## MgZn2S2Se in Imm2
GGA-PBEsol results
remark: without LO-TO splitting
highest-frequency Γ mode without LO–TO splitting: 344 cm⁻¹

## ZnSiN2 in R-3m, +1.8% shear strain between [0001] and [11-20]
r²SCAN results
effective mass of electrons: 0.40 m_e

## MgZnSiO4 in Imma, (001) biaxial strain, ε = -0.8%
rigid-ion Morse (force field) results
strain energy: 0.741 meV/atom
mean in-plane normal stress in the tension-positive convention: -1.526 GPa

## Ge2SiC in P-4m2, (100) biaxial strain, ε = -1%
LAK results
electronic DOS in a window of about ±0.2 eV centered on the Fermi energy: 0.018 states/eV per atom
strain energy: 2.704 meV/atom
mean in-plane normal stress in the tension-positive convention: -2.787 GPa

## lead zirconate titanate 50/50 (Pb2ZrTiO6) in R3m
DFT-LDA results
effective mass of electrons: 1.20 m_e

## Ni2Ag2CdGe in P-6m2
GGA-PBE results
ρ: 9.262 g/cm3
nearest-neighbor distance averaged over all atoms: 2.612 Å
a-axis lattice constant: 4.410 Å
unit cell dimension c: 5.517 Å
⟨d⟩ from the Ag site to its 14 NNs: 2.876 Å

## Hg6S3SeTe2 in P3m1
Stillinger-Weber (force field) results
incompressibility: 53 GPa

## dhcp Al in P63/mmc, +3% biaxial strain in the (0001) plane, other dimensions held
EAM (force field) results
min. optical phonon freq. at Γ (imag. as negative): 87.94 cm⁻¹

## RbCuMnS2 in I-4m2, (001) biaxial strain, ε = -1.5%
GGA-PBE results
a-axis lattice constant: 3.940 Å
unit cell dimension c: 13.99 Å
ρ: 4.101 g/cm3
nearest-neighbor distance averaged over all atoms: 2.631 Å
minimum first-shell coordination distance d_min of S: 2.417 Å
maximum first-shell S–neighbour separation r_max: 2.417 Å

## Mo2Se3Te in Imm2, (010)-plane biaxial strain: +3%, cell clamped out of plane
rev-vdW-DF2 results
effective mass of electrons: 0.68 m_e

## wurtzite MgTe in P63mc, -1.2% biaxial strain in the (0001) plane
HSEsol results
theoretical E_g (direct): 3.180 eV
observed: unstrained MgTe (β, wurtzite, P63mc): band gap = 3.49 eV (direct)

## Ni2Sb3O7 in Cmc21
PBE+U results
magnetic moment per atom: 0.00 Bohr magnetons per atom